1. perfect crystal of bcc Mo, (321) planes pulled apart along their normal at 0 K, in-plane lattice constrained, no shear, smallest repeat cell with slip ruled out, positive for tension: RPBE normal stress σ at a strain of 33.75% 39.8 GPa, normal stress σ at a strain of 34.5% 39.7 GPa, normal stress σ at a strain of 36% 39.6 GPa, normal stress σ at a strain of 39% 39.1 GPa, normal stress σ at a strain of 42% 38.4 GPa
2. gas-phase ion-pair formation e⁻ + HfCl(NMe2)2 → Hf(NMe2)2⁺ + Cl⁻ + e⁻: PBE0-D3(BJ)//ωB97X-D3(BJ) (remark: not checked against measurements) minimum energy thermochemically required for the reaction at 0 K 7.40 eV
3. Ti60Ni40 (amorphous), no spin polarization, coordination shell cut off at Σr_cov + 0.45 Å: r2SCAN meta-GGA (remark: a learned potential made the glass) partial coordination number of Ni around Ni 2.85, mean number of titanium atoms coordinating each nickel atom 8.04, mean number of nickel atoms coordinating each titanium atom 5.36, partial coordination number of Ti around Ti 8.82
4. a-In-Ga-Zn-O (In:Ga:Zn = 5:1:3) containing an H_i defect, independent structural model 3 with 168 atoms: r2SCAN meta-GGA (remark: a learned potential made the glass; not checked against measurements) average energy across every O site relative to the most stable form found, +1 charge state 0.92 eV, SD of the energy over all O sites, q = +1 0.36 eV
5. a 6-atom Ir cluster on Co(0001), lowest flat-lying form: RPBE min. d(Ir–Ir), intracluster 2.58 angstrom, closest contact with a surface Co atom 2.47 angstrom, sum of the Bader charges of the cluster atoms -1.55 e, net Hirshfeld spin moment of the cluster 4.5 μB, adhesion energy from a single-point free-cluster reference at the supported geometry (positive if bound) 14.00 eV
6. polar orthorhombic (Pca21) HfO2 with Zn on 9.38% of the cation sites and compensating vacancies on 4.69% of the O sites, stress-free, Hf29Zn3O61 SQS supercell, one configuration: GGA-PBEsol (remark: not checked against measurements) bulk modulus (Voigt–Reuss–Hill average) 195 GPa, VRH shear modulus 86 GPa
7. C2H2 adsorbed on the Al/Ni-terminated NiAl(110) surface: optB88-vdW//rev-vdW-DF2 (remark: the same calculation in rev-vdW-DF2 missed its lab check on binding energies) harmonic Gibbs free energy of adsorption at 10 Pa and 200 °C -0.80 eV, harmonic Gibbs free energy of adsorption at 10 Pa and 300 °C -0.54 eV, harmonic Gibbs free energy of adsorption at 10 Pa and 400 °C -0.28 eV
8. free-standing (010) slab of monoclinic (P21/c) Hf0.5Zr0.5O2 with 6 cation layers, Hf/Zr in alternate layers, double-sided adsorption, 1 H2O per side, cell area 27 Å²: r²SCAN+rVV10 (remark: not checked against measurements; sensitive to the arrangement of H) mean cation–O bond length for 2-coordinate O on the higher-vacuum-level side 2.01 angstrom, mean Bader charge on O atoms coordinated to 2 cations on the higher-vacuum-level face -1.26 e, mean cation–O bond length for 3-coordinate O on the higher-vacuum-level side 2.15 angstrom, mean Bader charge on O atoms coordinated to 3 cations on the higher-vacuum-level face -1.33 e, average cation–OH bond length for OH coordinated to 2 cations on the higher-vacuum-level face 2.15 angstrom, mean q_Bader of OH bound to 2 cations (face with higher E_vac) -0.68 e
9. pseudomorphic Ag film on Os(0001): rev-vdW-DF2 (remark: the same calculation in r2SCAN+rVV10 missed its lab check on wetting) film growth energy per atom for ML 1 with unstrained bulk metal as the reference (negative sign = wetting) -0.31 eV, formation energy per atom of monolayer 2 relative to the unstrained bulk metal 0.01 eV, formation energy per atom of monolayer 3 relative to the unstrained bulk metal 0.08 eV, Δγ for the first monolayer, bulk-metal reference -0.77 J/m², adsorption energy per atom of the first monolayer, free-atom reference (positive = exothermic) 3.08 eV, energy per film atom to move the first monolayer from on top of the substrate to just below its top layer 1.67 eV
10. clean (001) surface of C54-type TiSi2, reaction Ru(tmm)(CO)3 → Ru(tmm)(CO)2* + CO* (Ru(tmm)(CO)3 = tricarbonyl(trimethylenemethane)ruthenium) at a full inhibitor layer of butylphosphonic acid (bound by BuPO3H2 → PC4H10O3* + H*; 3.8 per nm²), less one molecule per cell,, supercell area of 1.57 nm²: optB88-vdW//r²SCAN+rVV10 (remark: not checked against measurements; a surface atom is drawn up, over an unknown barrier; from a constrained structure, not a true saddle; the slab has a lower form) ΔE_TS (vs. separated reactants) 0.75 eV, reaction barrier from the adsorbed state 1.76 eV, change in transition-state energy due to the inhibitor (inhibited − uninhibited, most favorable site on each) 2.93 eV
11. intermediate in the aqueous cleavage of the B-O bond of [B(OH)F2-OSiH3]⁻ (a cluster model of borosilicate glass) by OH⁻, 3 further explicit waters, etchant at 1 mol/L, dissociative path; at this point: with the bond broken and nothing in its place: B3LYP-D4/C-PCM (remark: continuum solvation is poor at so high a charge) B–O(leaving group) distance 5.242 angstrom
12. zinc selenide (ZnSe), Zn-site Al: HSE06 hybrid DFT (remark: this method missed its lab check) most positive thermodynamically stable charge state 1 e, lowest stable charge state q 0.00 e
13. trititanium pentoxide (Ti3O5) (C2/m, monoclinic): r²SCAN+rVV10//rev-vdW-DF2 (remark: not checked against measurements) harmonic-phonon reaction free energy for formation from solid Ti and O2 gas (200 °C, 1 bar) -2.993 eV per atom, harmonic-phonon reaction free energy for formation from solid Ti and O2 gas (300 °C, 1 bar) -2.934 eV per atom, harmonic-phonon reaction free energy for formation from solid Ti and O2 gas (400 °C, 1 bar) -2.875 eV per atom
14. the gas-phase reaction BH2(OEt) → BH3 + MeCHO: transition-state theory on PBE0-D3(BJ) (remark: not checked against measurements; the saddle lies below the separated products) log10 of the high-pressure-limit rate constant in s⁻¹ at 200 °C -8.6, log10 of the high-pressure-limit rate constant in s⁻¹ at 300 °C -4.7, log10 of the high-pressure-limit rate constant in s⁻¹ at 400 °C -2.0
15. low-density amorphous InGaZnO4 (4.75 g/cm³) with one O atom replaced by N, O site originally coordinated by two Ga at 1.86 and 1.89 Å and one In at 2.23 Å: HISS (remark: a learned potential made the glass; not checked against measurements, and a related check on crystals missed; a single hole may be bound too weakly; one site in one model; includes a lasting rearrangement of the glass) effective U of the defect -0.31 eV
16. bare CoSi2(111), ending in a Si-Co-Si trilayer, reaction BuSH → C4H8* + HS* + H* (in which further bonds part too; BuSH = butanethiol), 1.10 nm² cell: r²SCAN+rVV10 (remark: a structure isn't fully relaxed) C–S separation at the saddle point for the bond that breaks 2.61 angstrom, TS imaginary frequency (lower bound) 109 cm-1
17. gaseous HfCl3(O2CH)⁻, doublet, anion of: trichloro(formato)hafnium: ωB97X-D3(BJ) Cl-Hf-O bond angle (min.) 87 deg, widest angle at hafnium between Hf–Cl and Hf–O bonds 153 deg, oxygen–hafnium–oxygen angle 57 deg
18. germanium (Ge), diffusion of interstitial Na, path: the lowest for long-range travel, charge +1: r2SCAN meta-GGA (remark: this method missed its lab check) diffusion barrier at -1.5% volume change under isotropic (hydrostatic) strain 1.000 eV, diffusion barrier at +1.5% volume change under isotropic (hydrostatic) strain 0.938 eV, activation energy for migration in the most favorable orientation, (001) biaxial strain of -2% 1.019 eV, activation energy for migration in the most favorable orientation, (001) biaxial strain of +2% 0.911 eV, E_m under [110] uniaxial stress at -1% strain (most favourable orientation) 0.951 eV, E_m under [110] uniaxial stress at +1% strain (most favourable orientation) 0.926 eV
19. gallium nitride (GaN), O interstitial defect, uncharged defects at 1E20/cm3, 300 K, relaxation-time approx.: HSE06 (partly with r²SCAN force constants) + T-matrix and Boltzmann transport (remark: the same calculation in r2SCAN missed its lab check) phonon frequency at 50% cumulative lattice thermal conductivity 3.8 THz, phonon mean free path ℓ at which the normalised accumulated κ is 50% 130 nm
20. an isolated pair of neutral Li and Lu atoms, lowest electronic state found: scalar-relativistic r²SCAN energy of the highest occupied orbital at an internuclear distance of 0.9 Å -4.32 eV, energy of the highest occupied orbital at an internuclear distance of 1 Å -4.30 eV, energy of the highest occupied orbital at an internuclear distance of 1.1 Å -4.24 eV, energy of the highest occupied orbital at an internuclear distance of 1.2 Å -4.20 eV, energy of the highest occupied orbital at an internuclear distance of 1.3 Å -4.19 eV, energy of the highest occupied orbital at an internuclear distance of 1.4 Å -4.19 eV
21. antipolar orthorhombic Pbca Hf0.5Zr0.5O2 with cation fractions of 6.25% aluminum and 6.25% tantalum, stress-free, Hf14Zr14Al2Ta2O64 SQS supercell, one configuration: GGA-PBEsol (remark: not checked against measurements) ΔE relative to the polar Pca2_1 phase 4.2 meV per formula unit
22. rock salt GaN with Er on 33.3% of the cation sites, stress-free, one quasi-random Ga32Er16N48 cell: r²SCAN+rVV10 (remark: this method missed its lab check) energy relative to the wurtzite-type (B4) structure 415.5 meV per formula unit
23. amorphous Si28B6P4O75 (BPSG, 3 B : 2 P : 14 Si), one HCl molecule, at the bottleneck of one simulation cell, within a ring of 7 Si, 2 B and 9 O, centered 2.1 Å from the nearest atom of the unperturbed glass, shortest contact H···O 1.95 Å: transition-state theory on r²SCAN+rVV10 (remark: not checked against measurements; the glass is a bond-switching model; may hold only below about 10^4 Pa; for the intact gas, which may also react with the glass; the top is approximate, as no saddle converged; uncertain by an order of magnitude or more; a real film may be far more permeable) log10(P in mol/m/s/Pa) for the given cell, dilute-gas regime, 25 °C -24.8
24. gas-phase ion-pair dissociation e⁻ + ZnCl(OAc) → Zn(OAc)⁺ + Cl⁻ + e⁻: PBE0-D3(BJ)//ωB97X-D3(BJ) (remark: not checked against measurements) minimum energy thermochemically required for the reaction at 0 K 8.85 eV
25. NH2/NH-terminated a-Si3N4 (4.3 NH2 nm⁻², 4.3 NH nm⁻²), etch step (*N)2SiF2 + HF(g) → (*N)SiF3 + *NH (HF breaking the Si-N back bond; once the site has reacted with 1 HF), reacting Si: initial d(Si-F) = 1.59, 1.61 Å, d(Si-N) = 1.73, 1.75 Å, 1.73 Å bond broken, 1.16 nm² supercell: transition-state theory on HSE06-D3(BJ)//r²SCAN+rVV10 with a ωB97M-V cluster correction (remark: r2SCAN+rVV10 missed its lab check on barriers; its edge-sharing tetrahedra may be unusually reactive; one patch of a glass that a learned potential made; one site of one small amorphous model; the surface is metastable, as it has a lower form) log10 of the reaction rate per free site in s⁻¹ from the gas phase at 1 Torr and 25 °C -13.2, log10 of the reaction rate per free site in s⁻¹ from the gas phase at 1 Torr and 250 °C -6.5, log10 of the reaction rate per free site in s⁻¹ from the gas phase at 1 Torr and 600 °C -2.9, log10 of the rate constant in s⁻¹ for reaction from the adsorbed state at 25 °C -9.0, log10 of the rate constant in s⁻¹ for reaction from the adsorbed state at 250 °C 0.1, log10 of the rate constant in s⁻¹ for reaction from the adsorbed state at 600 °C 5.0
26. isolated neutral Ti–Au diatomic system, lowest-energy state found, separate α and β spatial orbitals: scalar-relativistic r²SCAN mean-square total spin ⟨S²⟩ at a distance of 2.2 Å 3.76
27. Si–H bond scission by OH⁻(aq) in the Si(OSiH3)2(SiH3)–H cluster representing the native oxide of Si, with 3 extra explicit water molecules and 1 M etchant, via an associative route: ωB97M-V/SMD//B3LYP-D4 (remark: this method missed its lab check) E_el(reactant complex) − E_el(separated reactants) -28.3 kJ/mol, electronic energy of the first transition structure (Si–O formation accompanied by H transfer) measured from the reactants at infinite separation -29.2 kJ/mol, electronic energy of the intermediate (IM, adduct) relative to the separated-reactant asymptote -85.4 kJ/mol, electronic energy of the second transition state relative to the separated reactants (Si-H breaks and 2 H transfers) -35.7 kJ/mol, product complex (PC) electronic energy relative to infinitely separated reactants -152.8 kJ/mol
28. CHCHCCH dissociation into C2H2 and CHC on the Si-terminated (011) surface of IrSi (lattice axes b < a < c): harmonic transition-state theory on rev-vdW-DF2 (remark: this method missed its lab check on barriers) log10 of the forward rate constant in s⁻¹ at 200 °C -9.9, log10 of the forward rate constant in s⁻¹ at 300 °C -5.8, log10 of the forward rate constant in s⁻¹ at 400 °C -2.9, log10 of the reverse rate constant in s⁻¹ at 300 °C, per site at unit coverages 1.9
29. zircon-type hafnium silicate, Si-site Y: r2SCAN meta-GGA (remark: this charge state isn't settled) nearest-neighbor Y-O distance (charge state -1) 2.03 angstrom, off-center distance of the Y dopant, charge state -1 0.48 angstrom
30. S⁻ formation from gas-phase PtS by electron attachment with loss of atomic Pt: CCSD(T)//ωB97X-D3(BJ) (remark: not checked against measurements; includes a large, rough spin-orbit shift; a ground state's spin is unsure) minimum energy thermochemically required for the reaction at 0 K 1.97 eV
31. unmodified ruthenium (0001), ordered monolayer of the phosphonic acid C2H7O3P (R-PO(OH)2 → RPO3H* + ½ H2, R = ethyl), surface density 4.54 molecules per nm², 2 in each cell: rev-vdW-DF2 (remark: not checked against measurements) ΔE_rxn per molecule (vs uncoated surface + gas, negative if favourable) -2.21 eV, areal reaction energy ΔE/A (uncoated surface and gas as reference, ΔE < 0 favorable) -10.0 eV/nm², bare-surface work function Φ_0 5.33 eV
32. zinc-blende SiGe, vacancy-P pair (v_Si–P_Ge), an ordered alloy, charge -1, spin 1, about C3v symmetry, nucleus: Si with 4 Ge at 2.40 to 2.43 Å, 2.43 Å from the atom with the most spin, mean of 6 alike: DD-PBE0 on HSE06 geometries (remark: the ground state is unsure) spin density integrated over the atom's Voronoi cell 0.061 electrons